PET-OMat-S (machine-learned potential) predicts that Co3Pt3Ni2 in Fmmm (remark: doubtful: the cell and its end members may not have kept one structure) has a mixing energy relative to Co₃Ni and Pt₃Ni in the Pm3̄m structure of -33.73 meV/atom.